Calculated properties

clean C54-TiSi2(001) slab, surface Ti atom (bonded to H and 8 Si, and to S of the adsorbate; level with the adsorbate-free surface's top heavy atom) beside reacted H2S (split into SH (on Si and Ti) and H (on Si and Ti)), at a coverage of 0.64/nm² by RPBE ΔSCF on r2SCAN+rVV10 geometries (remark: its lab check passed, but had no case like this; the thin slab distorts; the surface is metastable, as it has a lower form; its calibration, in a metal, may not carry over; other products may be lower) -> Fermi-referenced Ti 2p3/2 XPS binding energy calibrated to a single measured peak 453.97 eV
TiN(111), with a full layer of F in the places of the next N, surface Ti atom (bonded to 3 N and 3 F; 1.3 Å below the surface's top heavy atom; one of 12 alike) by r2SCAN ΔSCF on r2SCAN+rVV10 geometries (remark: its lab check passed, but had no case like this; an idealized termination; its calibration, in a metal, may not carry over) -> Fermi-referenced Ti 2p3/2 XPS binding energy calibrated to a single measured peak 454.52 eV